Simulation summary

DFT (PBE) run on Hf4S3Te3Se2, freestanding sheet finished: energy of mixing from Hf4S3Se5 and Hf4S3Te5 as such sheets = 2.067 meV/atom
DFT-LDA run on Hf4S3TeSe4, freestanding sheet (remark: doubtful: it includes the strain energy of another functional's geometry) finished: energy of mixing from Hf4S3Se5 and Hf4S3Te5 as such sheets = 1.572 meV/atom